Calculated properties

crystal  space group  functional  remark  result  measured
MgMn2Te3  P4/nmm, no. 129  r2SCAN+rVV10  -  density ρ 4.76 g/cc; formation energy ΔE_cp relative to the most competing phases 47 meV atom⁻¹; atomisation energy per atom 3.38 eV per atom  -
Al4CO4  Cc  r²SCAN  -  density ρ 2.87 g/cc; formation energy ΔE_cp relative to the most competing phases 20 meV atom⁻¹; atomisation energy per atom 6.19 eV per atom  -
Na2Ta3Cl9  C2/m, no. 12  DD-r2SCANH with spin-orbit coupling  -  calculated bandgap 2.4 eV  -
LiThGe  I4/mmm, no. 139  r²SCAN  -  total magnetic moment per atom 0.1 Bohr magnetons per atom  -
Rb2OsNbO6  Fm-3m, no. 225  r²SCAN  -  atomic volume 13 Å3/atom  -
RbGaF4  Pmmn, no. 59  r²SCAN  -  atomic volume 15 Å3/atom  -
Ag3SCl  R3  HSE  -  calculated bandgap 1.7 eV  -
Ba2NiH5  I4mm, no. 107  r²SCAN  -  calculated minimum direct energy gap 0.47 eV  -
HfTiAl  P6_3/mmc, no. 194  r²SCAN  -  formation energy ΔE_cp relative to the most competing phases 20 meV atom⁻¹  -
NdCu4Te4  R-3m, no. 166  r2SCAN+rVV10  -  atomic volume 25 Å3/atom  -
LaRhBiSb  P4/nmm, no. 129  r²SCAN  -  largest site-resolved magnetic moment 0.41 μ_B; spontaneous magnetization 0.05 T; modulus of the electron spin polarization P(E_F) 3 %; energy gain of the FM state over the most stable alternative spin configuration 0.0 meV per magnetic atom  -
KLi2P  Pmmn, no. 59  GGA-PBE  -  total magnetic moment per atom 0.0 Bohr magnetons per atom  -
AgHgTeI  Pmma  HSE06+D3  -  calculated bandgap 2.1 eV  -
AgReO4  I41/amd  r²SCAN  -  density ρ 6.26 g/cc; formation energy ΔE_cp relative to the most competing phases 44 meV atom⁻¹; atomisation energy per atom 5.00 eV per atom  AgReO4 (I41/a): density 7.05 g/cm³ (298 K)
Hg3Br5Cl  Cmc2_1, no. 36  r2SCAN+rVV10  -  compression modulus 12 GPa  -
TlCuSe  P6_3/mmc, no. 194  r2SCAN+rVV10  -  ΔE_f -0.3 eV per atom  TlCuSe (P4/nmm): formation enthalpy -81.37 kJ/mol (298 K, EMF)
manganese tungsten oxide  C2/m, no. 12  r2SCAN+rVV10  -  ΔE_f -2.2 eV per atom  MnWO4 (monoclinic, P2/c): formation enthalpy -1305.8 kJ/mol, or -2.2556 eV/atom (298 K)
(PH3I2)(PI2Cl)  P1, no. 1  r2SCAN+D4  -  calculated bandgap 2.0 eV  -
CsLuO2  R-3m, no. 166  DD-r2SCANH with spin-orbit coupling  -  calculated bandgap 4.8 eV  -
CsFe4As4  Cmmm, no. 65  r²SCAN  -  density ρ 4.60 g/cc; formation energy ΔE_cp relative to the most competing phases 51 meV atom⁻¹; atomisation energy per atom 3.65 eV per atom; density of states at the Fermi level 0.22 per eV per atom  -
lead nickel tungstate  Fm-3m, no. 225  r2SCAN+U  -  transport spin polarization for the optimal current direction 0.0 %; largest altermagnetic band splitting 0.00 eV; mean altermagnetic spin-splitting energy ⟨ΔE⟩ 0.000 eV  -
NpFeSi2  P2_1/m, no. 11  r²SCAN  -  energy gain of the FM state over the most stable alternative spin configuration -16 meV per magnetic atom  -
VCuSi2  P4/nmm, no. 129  r²SCAN  -  ΔE_f -0.3 eV per atom  -
barium metavanadate  Fd-3m, no. 227  r²SCAN  -  atomic volume 13 Å3/atom  -
YbNiAl2  Cmcm, no. 63  r²SCAN  the magnetic order is undecided  total magnetic moment per atom 0.0 Bohr magnetons per atom  -
SiIF5  Cm, no. 8  r2SCAN+D4  -  ΔE_f -2.6 eV per atom  -
YbCN2  R-3m, no. 166  r2SCAN+rVV10  -  density ρ 6.33 g/cc; atomisation energy per atom 5.89 eV per atom  -
KNi2O4  R-3m  r2SCAN+rVV10  -  ΔE_f -1.3 eV per atom  -
CrVO(PO4)  C2/c, no. 15  r2SCAN+U  -  atomic volume 11 Å3/atom  -
Lu3CN  P3m1  HSE  -  ΔE_f -1.0 eV per atom  -
Tl2CaTa2O7  C2/m, no. 12  HSE  -  calculated bandgap 2.7 eV  -
Ca2In2Te3  R-3m, no. 166  r²SCAN  -  atomic volume 33 Å3/atom  -